DFT results

clean Cu(111), ordered monolayer of the sulfonic acid C10H5F17O3S (R-SO3H → RSO3* + ½ H2, R = 1H,1H,2H,2H-perfluorodecyl), 1-molecule cell, 2.6 molecules/nm² by rev-vdW-DF2 (remark: this kind of calculation missed its lab check; such changes were mostly too negative) -> work function shift relative to the uncoated surface -0.28 eV